DFT results

surface reaction RuCl2(CO)3_ads → RuCl(CO)3_ads + Cl_ads on Ru(0001) with 3.9 × 10¹⁴ cm⁻² of preadsorbed C2H5, in-plane cell area 1.02 nm² by harmonic transition-state theory on RPBE//rev-vdW-DF2 (remark: the saddle has no imaginary mode on a rigid slab; the layer rearranges into a higher form than its reference, and a lower one may exist; may be too fast, as any rise to the separated fragments isn't counted) -> log10 kf(200 °C) in s⁻¹ 8.2, log10 kf(300 °C) in s⁻¹ 8.9, log10 kf(400 °C) in s⁻¹ 9.4, decadic logarithm of the reactive sticking coefficient at 300 °C in the absence of blocking by the layer 0.0
Al(CH3)2ClF* + RuF4* -> Ru(CH3)F4* + Al(CH3)ClF* on Al/Ru-terminated RuAl (110) by harmonic transition-state theory on RPBE//rev-vdW-DF2 (remark: an adsorbate has partly split; only an estimate, as no saddle converged; further bonds break past the saddle) -> log10 of the forward rate coefficient in s⁻¹ per surface site at 200 °C, for unit coverages of the reactants 4.5, log10 of the forward rate coefficient in s⁻¹ per surface site at 300 °C, for unit coverages of the reactants 6.1, log10 of the forward rate coefficient in s⁻¹ per surface site at 400 °C, for unit coverages of the reactants 7.2
reaction MoCp(CO)2(NO)* + O* → Mo(cyclo[CCHCHCHCH])(CO)2(NO)* + OH* on Mo(110) precovered with 11.4 O per nm², in-plane cell area 1.75 nm² by harmonic transition-state theory on rev-vdW-DF2 (remark: this method missed its lab check on clean surfaces' barriers; the layer rearranges into a higher form than its reference, and a lower one may exist; the layer rearranges into a lower form than its reference; the layer has a lower arrangement that the search missed; may be too fast, as any rise to the separated fragments isn't counted) -> log10 of the forward rate coefficient in s⁻¹ per surface site at 200 °C, for unit coverages of the reactants -9.3, log10 of the forward rate coefficient in s⁻¹ per surface site at 300 °C, for unit coverages of the reactants -5.4, log10 of the forward rate coefficient in s⁻¹ per surface site at 400 °C, for unit coverages of the reactants -2.7
reaction Ni(iPr-dad)2* → Ni(CH3CH(CH3)NCHCHNC(CH3)CH3)(iPr-dad)* + H* on Ni/Si-terminated NiSi(111) precovered with 2.6 H per nm², 1.54 nm² cell, iPr-dad: 1,4-diisopropyl-1,4-diazabutadiene by harmonic transition-state theory on optB88-vdW//rev-vdW-DF2 (remark: the same calculation in rev-vdW-DF2 missed its lab check on clean surfaces' barriers; may be too fast, as any rise to the separated fragments isn't counted) -> log10 kf(200 °C) in s⁻¹ 8.9, log10 kf(300 °C) in s⁻¹ 9.6, log10 kf(400 °C) in s⁻¹ 10.0
reaction Rh(EtCp)(chd)* → Rh(chd)* + (EtCp)* on Rh(211) precovered with 7.9 O per nm², 1.78 nm² cell, chd: 1,3-cyclohexadiene by harmonic transition-state theory on optB88-vdW//rev-vdW-DF2 (remark: the same calculation in rev-vdW-DF2 missed its lab check on clean surfaces' barriers; the layer rearranges into a higher form than its reference, and a lower one may exist; an adsorbate's ring lies on the surface, and has nearly left its metal; a lower path may have been missed; may be too fast, as any rise to the separated fragments isn't counted) -> log10 kf(200 °C) in s⁻¹ 7.0, log10 kf(300 °C) in s⁻¹ 8.1, log10 kf(400 °C) in s⁻¹ 8.9
elementary step *H2 → 2 *H on Ir(211) in the presence of 2.2 adsorbed EtCp per nm², in-plane cell area 1.82 nm² by harmonic transition-state theory on rev-vdW-DF2 (remark: this method missed its lab check on clean surfaces' barriers; the saddle is mainly another motion than the bond's breaking) -> log10 kf(200 °C) in s⁻¹ 10.5, log10 kf(300 °C) in s⁻¹ 10.6, log10 kf(400 °C) in s⁻¹ 10.7, log₁₀(k_−1/s⁻¹), reverse step, per site with θ = 1 for each reacting adsorbate, T = 300 °C 2.1